| compound | symmetry | case | method | result |
|---|---|---|---|---|
| stannite Cu2HgSiTe4 | - | Ag replacing Si, 1-in-5 replacement | r2SCAN | substitution energy 0.79 eV |
| Mg4ZrTiO8 | P-1 | - | MACE-MPA-0 (machine-learned potential) | volume 12.8 Å³/atom |